Task: estimate the LC-ωPBE-D3(BJ)/SMD//B3LYP-D4 result for the aqueous cleavage of the Ge-O bond of GeCl2(OH)-OGeH3 (a cluster model of GeO2) by HF with H3O⁺ (3 further explicit waters, etchant at 1 mol/L, its parts already together, associative path) (remark: this method missed its lab check; in ωB97M-V/SMD it lies below a neighboring minimum, so is no barrier from that side).
Answer: Gibbs energy of the second transition state relative to the separated reactants (H transfer, 25 °C) 32.4 kJ/mol